Calculated properties

Task: estimate the LAK on r2SCAN geometries result for an O atom (bonded to 1 In and 2 Zn at 1.97 to 2.10 Å) in amorphous In-Zn-O with In:Zn = 1:3 (sample 5, generated by quenching, no defect introduced) (remark: such values missed their lab check; a learned potential made the glass; the sign means little, as η is near 1).
Answer: ¹⁷O quadrupole coupling constant (C_Q) 1.95 MHz

Q: What does LAK on r2SCAN geometries give for an O atom (bonded to 1 In and 2 Ga at 1.88 to 2.17 Å) in amorphous In-Ga-O with In:Ga = 1:5 (sample 8, generated by quenching, no defect introduced) (remark: such values missed their lab check; a learned potential made the glass; the sign means little, as η is near 1)?
A: The ¹⁷O quadrupole coupling constant (C_Q) is -2.80 MHz.

Task: estimate the DFT (r2SCAN) result for an O atom (bonded to 1 Ga and 2 Zn; 2.67 Å from the defect) at an O vacancy with one H 2.7 Å away (charge -1; as H on metal; the missing O was bonded to 2 In and 1 Zn; the metals nearest to the vacant site are Zn at 1.7 Å, In at 1.7 Å, In at 2.3 Å, Zn at 3.2 Å and In at 3.3 Å) in low-density amorphous InGaZnO4 (5.53 g/cm³) (remark: such values missed their lab check; a learned potential made the glass; metals trap two of the electrons, and in HSE06 such forms are almost never as stable as charge +1).
Answer: ¹⁷O quadrupole coupling constant (C_Q) 5.02 MHz and quadrupole asymmetry parameter η 0.38

Task: estimate the LAK on r2SCAN geometries result for an O atom (bonded to 1 In and 2 Ga at 1.82 to 2.07 Å) in amorphous In-Ga oxide (In:Ga = 1:2) (defect-free, quenched sample 6) (remark: such values missed their lab check; a learned potential made the glass).
Answer: ¹⁷O quadrupole coupling constant (C_Q) 4.69 MHz